| crystal | space group | method | electron effective mass [m0] |
|---|---|---|---|
| TlIn3S5 | C2/m | r²SCAN, without spin-orbit coupling, over all directions | 0.74 |